Computed values

CrGaSiO5 [Pnma, No. 62], ion: H, by: interstitial, directions: 1 by a search for hops corrected in HSE06 (with a learned potential, which alone relaxed some or all structures) => HSE06 migration barrier of interstitial H along the lowest-energy path 0.18 eV
Ta8TiGd7O32 [C2, No. 5] by r2SCAN meta-GGA => compression modulus 144 GPa
Ir2NiCoMg2 [Ama2, No. 40] by r2SCAN meta-GGA => cell volume per atom 14.5 Å3/atom
HfZn2Rb2S5 [Cmcm, No. 63] by r2SCAN meta-GGA => modulus of rigidity (G) 20 GPa, E-modulus 50 GPa
AgCuSnTe3 [P21/m] by r²SCAN+rVV10 => total magnetic moment per atom 0.00 μB/atom
SnCd30Se24S8 [P-43m, No. 215], interstitial Ag by r²SCAN+rVV10 (remark: may include the filling of a band) => Ag binding energy (one added atom) 0.88 eV
HfCo2 [P63/mmc] by r2SCAN meta-GGA => ρ_calc 12.08 g/cc, formation energy with respect to competing phases 48 meV/atom, cohesion energy 5.54 eV/atom, Fermi-level density of states 0.86 per eV per atom
CuGdO3 [R-3c, No. 167] by r²SCAN+U+rVV10 => formation energy from the elements -2.23 eV/atom
ordered Ta2Se0.5S0.5 [P4mm, No. 99] by r²SCAN+D4 => cell volume per atom 18.1 Å3/atom
AuErO2 [R-3m, No. 166] by r2SCAN meta-GGA => compression modulus 134 GPa
Zr8YN9 [I4/mmm, No. 139] by r2SCAN meta-GGA => modulus of rigidity (G) 156 GPa, E-modulus 388 GPa
KTlSO4 [Pnma] by DFT (PBEsol) => cell volume per atom 16.1 Å3/atom